First-principles data

GeSb2Se4 (I-4m2), at 6 GPa; PBEsol; volume change -8.246 %